Ir1 Zn4 (space group No. 87) by GGA-PBEsol → shear modulus 53 GPa, Young's modulus 142 GPa
Ag2 K1 Nb1 Se4(010) surface (space group No. 40) by r2SCAN+rVV10 → ionization energy 5.15 eV
In3 Nd2 Rh4 (space group No. 64) by r²SCAN → volume 20.1 Å³ per atom
CuZn2AlTe4 (space group I-42m) by HSE06+D3 → magnetic moment 0.00 μB per atom
B31 Co32 Ni1 (space group No. 6), ISPIN = 1 by r²SCAN → formation energy -0.23 eV per atom
La3AsN2 (space group Pmmn) by r²SCAN → density 6.17 g/cm³, energy above competing phases 52 meV/atom, cohesive energy 5.62 eV/atom
Cd1 P1 Sb1 Sn1 (space group No. 9) by the study of doping limits (r2SCAN+rVV10, against HSE06's band edges) → n-type doping limit below the conduction-band bottom -0.28 eV, p-type doping limit above the valence-band top -0.08 eV
Ba4 O3(01$\bar{1}$5) surface (space group No. 166) by r²SCAN → work function 2.51 eV
pirquitasite (silver zinc tin sulfide) (space group No. 82), (211) surface by r²SCAN → surface energy 0.52 J/m²
Co5 Ga2 Sm2(10$\bar{1}$1) surface (space group No. 166) by r²SCAN → surface energy 1.54 J/m²
Cd3 Mg1 O4 (space group No. 215) by HSE06 → formation energy -1.41 eV per atom
Ag4Bi2O5 (space group Pnna), neutral O vacancy, O-rich by r²SCAN → formation energy 2.36 eV
Cd1 Mg3 S4 (space group No. 215), Ru substitutional on Mg (RuMg) by r2SCAN, against HSE06's band edges → defect's donor level, below the conduction-band bottom 2.02 eV, defect's acceptor level, above the valence-band top 3.05 eV, defect's deepest level, from the nearer band edge 1.75 eV
Al2 O6 Se1 (space group No. 136) by r²SCAN → volume 8.9 Å³ per atom
HZO (space group No. 115), start: r²SCAN by G0W0@r2SCAN → least direct gap by G0W0 from r2SCAN 6.46 eV, excess of the least direct gap over the band gap by G0W0 from r2SCAN 0.08 eV
Al1 As1 Bi1 In1 (space group No. 24) by RPBE → adsorption energy of N by RPBE 0.90 eV